## C<sub>4</sub>H<sub>4</sub>N<sub>8</sub>O<sub>2</sub> in P2<sub>1</sub>/c
r2SCAN+rVV10 results
average C Bader charge: 1.52 e
average H Bader charge: 0.37 e
average O Bader charge: -1.24 e
average N Bader charge: -0.63 e

## PaTeClO6 in Imma
r²SCAN results
average Pa Bader charge: 3.06 e
average Te Bader charge: 3.53 e
average Cl Bader charge: 0.23 e
average O Bader charge: -1.14 e

## KCuPuBr<sub>5</sub> in C2/c
r2SCAN+U results
average K Bader charge: 0.87 e
average Cu Bader charge: 0.58 e
average Pu Bader charge: 1.93 e
average Br Bader charge: -0.68 e

## PbNi<sub>2</sub>GeO<sub>6</sub> in R3
r2SCAN+U results
average Pb Bader charge: 2.11 e
average Ni Bader charge: 1.32 e
average Ge Bader charge: 2.49 e
average O Bader charge: -1.21 e